Calculated properties

According to r2SCAN meta-GGA, HfFeAuSi2 (I-4m2) has a bulk modulus B0 of 186 GPa.
At the SevenNet-l3i5 (machine-learned potential) level, InSbS4 (P-1) shows a bulk modulus B0 of 13 GPa.
According to SevenNet-0 (machine-learned potential), La5Bi4As (Immm) has a bulk modulus B0 of 50 GPa.
According to DFT (PBEsol), HfW3C2N2 (R-3m) (on the lattice of HfTi3C2N2) has a bulk modulus B0 of 398 GPa.
According to rVV10, C14H10P4 (P-1) has a bulk modulus B0 of 13 GPa.
According to DFT (PBEsol), AuCu3-type YSn3 (Pm-3m) has a bulk modulus B0 of 65 GPa.
At the DFT (PBEsol) level, Ga6PAs5 (C2) shows a bulk modulus B0 of 72 GPa.
According to HSE06 hybrid DFT, BaSrMgH6 (P3m1) has a bulk modulus B0 of 42 GPa.
At the r2SCAN meta-GGA level, RbBrF6 (rubidium hexafluorobromate(V)) (R-3m) shows a bulk modulus B0 of 17 GPa.
According to EAM (force field), TaTi5Pt2 (P-4m2) (on the lattice of TaTi5Fe2) has a bulk modulus B0 of 181 GPa.
According to MACE-MPA-0 (machine-learned potential), MgSc4Co5 (P4/mmm) has a bulk modulus B0 of 111 GPa.
At the MACE-MPA-0 (machine-learned potential) level, Na4AlGa3O8 (P1) shows a bulk modulus B0 of 75 GPa.
According to BEEF-vdW, Al7PAs4Sb2 (R3m) has a bulk modulus B0 of 62 GPa.
According to PET-OMat-S (machine-learned potential), MnFe5Ga4 (P4/mmm) has a bulk modulus B0 of 169 GPa.
According to SevenNet-l3i5 (machine-learned potential), LaY2Co4Pb2 (C2/m) has a bulk modulus B0 of 79 GPa.
According to PET-OMat-S (machine-learned potential), Lu3NiGa2Mg3 (P-62m) has a bulk modulus B0 of 64 GPa.
According to DFT-LDA, Ta2MnFeIr2Al2 (P-4m2) has a bulk modulus B0 of 262 GPa.
At the DFT (PBEsol) level, CuGa2PS2 (I-4m2) shows a bulk modulus B0 of 86 GPa.
At the PET-OMat-S (machine-learned potential) level, V3Cr3Ge2 (R32) shows a bulk modulus B0 of 203 GPa.
According to r2SCAN meta-GGA, CoPtNi2Si4 (I4mm) has a bulk modulus B0 of 173 GPa.
According to MACE-MPA-0 (machine-learned potential), SrHfTeO6 (P312) has a bulk modulus B0 of 89 GPa.
According to DFT (PBEsol), Co2PtNi (Pmmm) has a bulk modulus B0 of 243 GPa.
According to DFT (PBEsol), Au4Ga3Bi3 (P3m1) has a bulk modulus B0 of 80 GPa.
At the rigid-ion Morse (force field) level, Mg2Sc2O5 (P63/mmc) shows a bulk modulus B0 of 154 GPa.
At the r2SCAN meta-GGA level, MgAgP (P4/nmm) shows a bulk modulus B0 of 85 GPa.
At the MACE-MPA-0 (machine-learned potential) level, In3CuO (P4/mbm) (remark: doubtful: it relaxed to a cell whose proportions differ from the given one's by over 8%) shows a bulk modulus B0 of 98 GPa.
At the MACE-MPA-0 (machine-learned potential) level, Mn4Ni5 (I4/mmm) (remark: not the ground state) shows a bulk modulus B0 of 105 GPa.
According to HSE06 hybrid DFT, W2Co3Cu (R-3m) has a bulk modulus B0 of 240 GPa.
According to PET-OMat-S (machine-learned potential), TiTaNbN3 (P3m1) has a bulk modulus B0 of 281 GPa.
According to DFT (PBEsol), Ge3ZnS4 (R-3m) has a bulk modulus B0 of 77 GPa.
According to DFT (PBEsol), Hf4Fe3Pt (P4/mmm) has a bulk modulus B0 of 188 GPa.
At the PET-OMat-S (machine-learned potential) level, CaNi5AlGa (Cmcm) shows a bulk modulus B0 of 110 GPa.